Simulation summary

Within r²SCAN+rVV10 with HSE06 band edges, the AgBr (111)/TlBiS<sub>2</sub> (0001) heterojunction (remark: this method missed its lab check) is found to have a conduction offset (film less substrate) of 1.07 eV.

the Ca<sub>4</sub>P<sub>2</sub>O (001)/InSb (110) heterojunction was studied in r²SCAN+rVV10 with HSE06 band edges (remark: this method missed its lab check), where its conduction offset (film less substrate) equals 1.26 eV.

Within r²SCAN+rVV10 with HSE06 band edges, the WS<sub>2</sub> (0001)/PbS (111) heterojunction (remark: this method missed its lab check) is found to have a conduction offset (film less substrate) of 0.00 eV.

Within r²SCAN+rVV10 with HSE06 band edges, Pnma Bi2S3(100) on I-42d CdSnP2(110) is found to have a conduction offset (film less substrate) of -1.05 eV.